DFT results

Compound & System & Functional & Remark & Maximum cross-section σ_max of the 1st of 2 O K-edge absorption peaks [Mb] & σ_abs at O K-edge peak 2 of 2 [Mb] \\
\hline
amorphous InGaZnO4 quenched at 270 K/ps & O atom (neighbours Ga at 1.91 Å (which has 4 O), Zn at 1.94 Å (3 O), Zn at 2.02 Å (3 O), Zn at 2.21 Å (6 O); 3.03 Å from the defect) at an O vacancy (charge 0; the missing O was bonded to 1 In, 1 Ga and 2 Zn; nearest metals Ga at 1.5 Å, In at 1.9 Å, Zn at 2.2 Å, Zn at 2.5 Å and In at 3.5 Å), 1 eV broadening, energy scale calibrated to ZnO's measured peak & r²SCAN with half a core hole & not checked against measurements; a learned potential made the glass & 0.81 & 1.42 \\